First-principles data

Y2AgBi4 in P-4m2 by r2SCAN+rVV10 (remark: metallic, and in good metals electrons carry most of the heat) -> B/G 2.48, P-wave velocity VP 3.23 km s⁻¹, vt 1.66 km s⁻¹, mean sound velocity vm 1.85 km s⁻¹, TD 181 K, minimum phonon thermal conductivity 0.39 W/m-K
PtLaO3 in C2/m by r²SCAN -> elastic stiffness C44 105 GPa, elastic stiffness C55 28.6 GPa, elastic stiffness C66 22.1 GPa, elastic stiffness C15 12.9 GPa, elastic stiffness C25 2.6 GPa, elastic stiffness C35 38.0 GPa
HfCrSi in P-62m by r²SCAN -> absorption cross section per unit volume of a small sphere in water from 400 to 700 nm 13 μm²/μm³, absorption cross section per unit volume of a small sphere in water from 700 to 1350 nm 4.5 μm²/μm³
GaAgIBr3 in P1 by r2SCAN+rVV10 -> n-type DOS effective mass 0.41 m_0, 300 K effective density of conduction-band states NC 6.7e+18 cm⁻³, energy of the next conduction band above the lowest one 1.52 eV, effective mass (holes) 1.9 m_0, hole density-of-states effective mass 4.7 m_0, valence band effective density of states Nv at 300 K 2.6e+20 cm⁻³
tetragonal Pt2LaGe2 by r²SCAN -> crystal density 11.5 g/cm^3
AuPtSc2 in Amm2 by r²SCAN -> Re(ε) at 633 nm -3.5, absorptive part ε2 of the complex permittivity for 633 nm light 14
InZrRh2 in Fm-3m by r²SCAN -> average spin moment ms per Rh site including the moments it induces 0.22 Bohr magnetons
BiSc6As3P2 in C2/m by r²SCAN -> number of electrons in occupied 3d states per Sc atom 1.8, number of electrons in occupied 6s states per Bi atom 1.6, bismuth 6s band centre (filled states only, Fermi level at zero) -10.96 eV, number of electrons in occupied 6p states per Bi atom 3.8, bismuth 6p band centre (filled states only, Fermi level at zero) -2.33 eV, number of electrons in occupied 4s states per As atom 1.6
Sc6Sb3As2Se in C2/m by r²SCAN -> bulk modulus B0 79 GPa
CsPrS2 in P63/mmc by r2SCAN+rVV10 (remark: 4f levels left out) -> dE_g/dP -34.8 meV/GPa, calculated derivative of the band gap with respect to ln V 1.50 eV, calculated dE_g^dir/d ln V 2.19 eV, K 43.0 GPa
TlK2TeS in P2_1/m by r2SCAN+rVV10 -> CIE L* 51, CIELAB a* -1, CIELAB b* (+ yellow, − blue) -4, C*ab 4
Pd2Ba2Sb in C2/c by r2SCAN+rVV10 -> calculated band gap 0.0 eV
MoW3Te6Se2 in P-6m2 by r2SCAN+rVV10 -> number of electrons in occupied 5d states per W atom 5.2, centroid of the occupied W 5d PDOS (E_VBM = 0) -2.49 eV, number of electrons in occupied 4d states per Mo atom 5.2, centroid of the occupied Mo 4d PDOS (E_VBM = 0) -3.27 eV, number of electrons in occupied 5s states per Te atom 1.8, centroid of the occupied Te 5s PDOS (E_VBM = 0) -11.45 eV
Bi2Ba5O2 in C2/m by r2SCAN+rVV10 -> energy separation between the two highest valence bands 0.13 eV
Ta2Ga2Al in C2/c by r²SCAN -> number of electrons in occupied 5d states per Ta atom 4.2, tantalum 5d band centre (filled states only, Fermi level at zero) -2.68 eV, number of electrons in occupied 4s states per Ga atom 0.9, gallium 4s band centre (filled states only, Fermi level at zero) -8.02 eV, number of electrons in occupied 4p states per Ga atom 2.3, gallium 4p band centre (filled states only, Fermi level at zero) -4.32 eV
MgPt4Zn3 in I4/mmm by r²SCAN (remark: metallic, and in good metals electrons carry most of the heat) -> B/G 2.53, P-wave velocity VP 4.37 km s⁻¹, vt 2.22 km s⁻¹, mean sound velocity vm 2.49 km s⁻¹, TD 304 K, minimum phonon thermal conductivity 0.83 W/m-K